Simulation summary

1. CaF2 in Fm-3m, As on F's site: HSE06 (remark: a further charge may be stable) lower limit of the stable charge states -2 e
2. bixbyite In2O3 in Ia-3, B atom occupying an In lattice site (BIn), Wyckoff 24d, CN = 6 (O), d_avg = 2.19 Å: r2SCAN with HSE06 band edges lower limit of the stable charge states 0.00 e
3. yttrium aluminum garnet (Y3Al5O12), Ta atom occupying an Al lattice site (TaAl), Wyckoff 16a site, 6-fold coordinated by O, mean neighbour distance 1.92 Å: HSE06 (remark: a charge may not be stable; the carriers may be the host's own) lower limit of the stable charge states -2 e
4. beta-SiC, Sc atom occupying a C lattice site (ScC): r2SCAN with HSE06 band edges (remark: this method missed its lab check) lower limit of the stable charge states 0.00 e